Sc6IrRu3Tl2 in I4mm
functional: DFT (PBEsol)
isotropic aggregate VP: 4.605 km/s
transverse wave speed cT in a polycrystalline solid: 2.507 km/s
θD from elastic constants: 317.2 K

K3EuBi2S6 in C2/m
functional: DFT (PBEsol)
isotropic aggregate VP: 3.941 km/s
transverse wave speed cT in a polycrystalline solid: 2.224 km/s
θD from elastic constants: 247.0 K